| formula | symmetry | theory | remark | result |
|---|---|---|---|---|
| SrCa$_{2}$Mg | #123 | r2SCAN | - | average net Bader charge per Sr atom 0.82 e; average net Bader charge per Ca atom 0.53 e; average net Bader charge per Mg atom -1.89 e |
| ZrTaNb$_{3}$ | #63 | r2SCAN | - | volume 18.9 Å^3/atom |
| V$_{2}$Ga$_{5}$ | #127 | r2SCAN | metallic, and in good metals electrons carry most of the heat | B/G ratio 1.27; longitudinal sound velocity 5.64 km s⁻¹; S-wave velocity V$_{S}$ 3.49 km s⁻¹; Debye sound velocity v$_{D}$ 3.85 km s⁻¹; Debye characteristic temperature 460 K; theoretical minimum κ$_{L}$ 1.1 W m-1 K-1 |
| Rb$_{2}$Hg$_{2}$CdSe$_{4}$ | #12 | r2SCAN+rVV10 | - | minimum mercury–selenium bond distance d$_{min}$ 2.62 Å; minimum cadmium–selenium bond distance d$_{min}$ 2.80 Å; minimum rubidium–selenium bond distance d$_{min}$ 3.47 Å |
| Nd$_{2}$Mn$_{3}$Sb$_{4}$S$_{12}$ | #2 | r2SCAN | - | elastic constant C$_{11}$ 82.3 GPa; elastic constant C$_{12}$ 26.5 GPa; elastic constant C$_{13}$ 24.5 GPa; elastic constant C$_{22}$ 71.0 GPa; elastic constant C$_{23}$ 29.2 GPa; elastic constant C$_{33}$ 83.5 GPa |
| SrMg(CO$_{3}$)$_{2}$ | #148 | r2SCAN | - | calculated minimum direct band gap 5.93 eV |
| TiNbCP | #187 | r2SCAN | - | average interband ε₂ between 800 and 2500 nm 41 |
| Rh$_{2}$Al | #62 | r2SCAN | - | mean atoms-in-molecules (AIM) basin volume for Rh 17.8 Å^3; mean atoms-in-molecules (AIM) basin volume for Al 5.1 Å^3 |
| Be$_{2}$(BO$_{3}$)F | #167 | r2SCAN | - | modulus of elasticity in shear 57.0 GPa; tensile modulus 149 GPa; negative ratio of transverse to axial strain 0.31; mass density 2.24 g cm⁻³; B 121 GPa; elastic anisotropy (universal index) 4.9 |
| CaSmCuO$_{3}$Cl | #129 | r2SCAN | - | average on-site plus induced spin moment μ$_{s}$ per Cu 0.62 μB |
| SrAgAu4 | F-43m | r2SCAN | - | electric field gradient V$_{zz}$ at Sr 0.00 ×10²¹ V/m²; electric field gradient V$_{zz}$ at Ag 0.00 ×10²¹ V/m² |
| Zr$_{4}$ON$_{3}$ | #65 | r2SCAN | - | elastic constant C$_{44}$ 98.8 GPa; elastic constant C$_{55}$ 194 GPa; elastic constant C$_{66}$ 96.1 GPa |